CdGeO2Br2 in Pmm2 | LDA (remark: doubtful) | density of states within about 0.2 eV of the Fermi level 0.060 states/eV per atom
In2Ga2N3As in P3m1, at 1 GPa | PBE+D3(BJ) | volume 15.9 Å³/atom
CoNiCuAl3 in Cmcm, at 3 GPa | r²SCAN | density of states within about 0.4 eV of the Fermi level 0.459 states/eV per atom
HfNbAlC in P-3m1 | r²SCAN | volume 15.5 Å³/atom
bulk Janus 2H-MoSSe | GFN1-xTB (tight binding) (remark: doubtful: it relaxed to a cell whose proportions differ from the given one's by over 8%) | energy relative to the P-6m2 order with 35% unlike pairs -0.382 meV/atom
15R-ZnS | GGA-PBEsol | static dielectric constant 8.9 [observed: ZnS (cubic, F-43m): static permittivity = 8.37 (single crystal, 298 K)]
BiVSe4 in P-6m2 | r²SCAN | theoretical band gap 0.00 eV
CdMnS2 in R3m | revPBE (remark: not the ground state) | magnetic moment 1.25 μB/atom
PdAu4 in C2/m, +3% biaxial strain in the (010) plane | EAM (force field) | volume 17.0 Å³/atom
Mo2S3Se in P3m1 | LAK (remark: doubtful) | electron effective mass 0.58 m_e
Ga2PAs in P3m1, +2.4% biaxial strain in the (0001) plane, other dimensions held | MACE-MPA-0+D3(BJ) (machine-learned potential) | energy relative to the unstrained cell 14.35 meV/atom | mean in-plane stress, positive in tension 4.201 GPa
HfCr2N3 in I4/mmm | GGA-PBEsol | volume 9.8 Å³/atom
AgNO3 in R3m | GGA-PBE | static dielectric constant 11.0 [observed: AgNO3 (Pbca): static permittivity = 9 (293 K, at 500 kHz)]
ScGaMgO4 in R3m | GGA-PBE | volume 11.6 Å³/atom
CoAl in R-3m, spins ferromagnetic | GGA-PBEsol | density of states within about 0.4 eV of the Fermi level 0.914 states/eV per atom | spin polarisation near the Fermi level -28.21 % | largest spin moment on one atom 0.639 μB
FeCoNi2 in R-3m, -1.5% biaxial strain in the (0001) plane | EAM (force field) | volume 10.9 Å³/atom
MnTe2 in Pa-3 | GGA-PBEsol | volume 20.6 Å³/atom
Sb in P6/mmm | GGA-PBE | density of states within about 0.2 eV of the Fermi level 0.549 states/eV per atom | mean Fermi velocity 15.29 10⁵ m/s
Pr2MnTiO6 in Fm-3m | PBEsol+U (remark: not the ground state) | theoretical band gap 0.00 eV
SiPdGe in P4/nmm | PW91 | density of states within about 0.2 eV of the Fermi level 0.444 states/eV per atom
LuTaO4 in Pc | MS2 (remark: doubtful: it includes the strain energy of another functional's geometry) | energy relative to the P2/c structure 32.67 meV/atom
PbTiO3 in Pm-3m, on the lattice of PbZrO3 | SCAN (remark: doubtful) | electron effective mass 0.83 m_e
FeAu7 in Fm-3m | PET-OMat-S (machine-learned potential) (remark: not the ground state) | bulk modulus 136 GPa
R8 Si in R-3, at 7.5 GPa | GGA-PBE (remark: without LO-TO splitting) | highest zone-center phonon 521 cm-1 [observed: Si (diamond, Fd-3m) at ambient pressure: highest zone-centre phonon = 520.2 cm⁻¹ (single crystal, 298 K, Raman scattering)]